Calculated properties

Task: estimate the B3LYP result for tetragonal CuLi₃O₃ [P4₂/mnm] (+3% isotropic strain within the (001) plane).
Answer: calculated smallest direct gap 3.169 eV

Task: estimate the r2SCAN+rVV10 result for NaCaLaBr6 [P312].
Answer: calculated band gap 4.20 eV

Q: What does PBEsol give for PdBi [P63/mmc] (remark: without LO-TO splitting)?
A: The top optical phonon is 186 cm⁻¹.

Q: What does BLYP give for trigonal MoCrN₂ [P3̄m1] (+1.5% strain applied along the [11̄00] axis)?
A: The volume is 9.6 Å³ per atom.

Q: What does GLLB-SC give for Mg2CdCaSe4 [Cm] (+2% biaxial strain in the (001) plane)?
A: The mean electron mass is 0.24 electron masses.

Q: What does PBEsol give for Al3As2Sb [P3m1] (+3% shear strain between [11-20] and [1-100])?
A: The hole mass (harmonic mean over directions) is 0.227 m_e, the energy relative to the unstrained cell is 2.672 meV/atom and the shear stress is 1.143 GPa.

Q: What does PET-OMat-S (machine-learned potential) give for orthorhombic Fe₂PdPt [Pmmm]?
A: The shear modulus (Hill average) is 83.37 GPa, the Young's modulus (Hill average) is 213.4 GPa, the Poisson's ratio (Hill average) is 0.280, the longitudinal speed of sound in a polycrystal is 4.699 km/s, the transverse speed of sound in a polycrystal is 2.599 km/s and the elastic Debye temperature is 358.6 K.

Task: estimate the SevenNet-l3i5 (machine-learned potential) result for tetragonal BiTlSSe [P4/mmm].
Answer: elastic constant C44 10.82 GPa, Poisson's ratio (Hill average) 0.362, longitudinal speed of sound in a polycrystal 3.000 km/s, transverse speed of sound in a polycrystal 1.393 km/s and elastic Debye temperature 154.6 K